crystal	symmetry	case	method	remark	result
TiPb3O6	P4/mmm, no. 123	-	LDA	-	formation energy per atom -1.75 eV atom⁻¹
ordered Mg0.75Zn0.25O	C2/m, no. 12	(001) plane strained biaxially by -3.6%, remaining dimensions unchanged	PBEsol	doubtful	hole effective mass m_h* harmonically averaged over directions 1.496 m_e
Bi2ScAlO6	P4/mmm, no. 123	pressure: 8 GPa	TPSS	-	theoretical E_g (direct) 1.141 eV
TaWS2Se2	-	2D form, +1.6% in-plane uniaxial strain perpendicular to the shortest lattice vector	PBEsol	-	length of lattice vector a 3.283 Å; b-axis length 5.795 Å; mean distance to the closest neighbouring atom 2.459 Å; height difference Δz between the highest and lowest atoms 3.420 Å; minimum distance from W to its nearest neighbors 2.408 Å; largest W–ligand distance in the first coordination shell 2.558 Å
VMoSi4	F222, no. 22	-	rev-vdW-DF2	-	average DOS within approximately ±0.2 eV of the Fermi level 0.533 states/eV per atom
CsInCl4	P42/nmc	-2.25% biaxial strain in the (001) plane, other dimensions held	PBEsol	-	strain energy per atom 3.019 meV/atom; mean biaxial stress (tension positive) -0.511 GPa
Mn2AlP2	Cmmm, no. 65	-	PBE	doubtful	spin polarisation of the electronic states near the Fermi level 5.46 %
NbSeI2	-	2D form	PBEsol	doubtful	CBM effective mass 0.33 m_e